DFT results

LiZn₃Se₄ [I4̄2m, tetragonal] by r2SCAN+rVV10 => net spin moment 0.00 μ_B/atom
Mg4TeSe3 [Pmn21] by r2SCAN+rVV10 => net spin moment 0.00 μ_B/atom
CaNi₄Sb₂ [I4/mcm, tetragonal] by r²SCAN => net spin moment 0.00 μ_B/atom
NdZnBi₂ [P4/nmm, tetragonal] by r2SCAN+rVV10 (remark: 4f moments left out) => net spin moment 0.00 μ_B/atom
MgPd₂Pt₅ [I4/mmm, tetragonal] by r2SCAN+rVV10 => net spin moment 0.00 μ_B/atom
DyTiSbO₆ [P312, trigonal] by r2SCAN+rVV10 (remark: 4f moments left out) => net spin moment 0.00 μ_B/atom
ordered Hg₀.₂Cd₀.₈ [I4/mmm, tetragonal] by r²SCAN => net spin moment 0.00 μ_B/atom
CaZnBi₂ [I4/mmm, tetragonal] by r²SCAN => net spin moment 0.00 μ_B/atom